Computed values

We ran DFT-PBEsol on Bi1 Mn1 Ru2 (space group Fm-3m, no. 225) and found that its C12 is 156.7 GPa, its C44 is 94.31 GPa, its largest atomic spin magnetic moment is 3.571 μB, its Poisson's ratio νH in the Hill approximation is 0.323, its isotropic aggregate VP is 4.919 km s⁻¹ and its isotropic aggregate VS is 2.513 km s⁻¹. When Ni1 Pt2 V1 (space group P4/mmm, no. 123) is calculated with DFT-PBEsol, the C12 is 213.4 GPa, the C13 is 193.9 GPa, the C33 is 369.3 GPa, the C44 is 141.2 GPa, the largest atomic spin magnetic moment is 1.162 μB and the Poisson's ratio νH in the Hill approximation is 0.295.